- zinc germanium nitride in No. 160: PET-OMAD-S (machine-learned potential) bulk modulus K 158 GPa
- Sc2InAlN4 in No. 160: PBEsol V/N 10.8 A^3/atom
- Sn2ZnO3 in No. 164: SevenNet-l3i5 (machine-learned potential) min. optical phonon freq. at Γ (imag. as negative) -114.9 1/cm
- ScAlN2 in No. 156: PBEsol V/N 12.3 A^3/atom